barium copper tin sulfide(0001) slab (P3_121), a half layer of Ba termination above S
functional: r2SCAN meta-GGA
tensile surface stress averaged over directions: 0.5 N/m

BeB12C2 (R-3m), (10-14) surface, ending in 3 B over 3 B and C, from the bulk band edges
functional: r2SCAN meta-GGA
electron affinity: 5.28 eV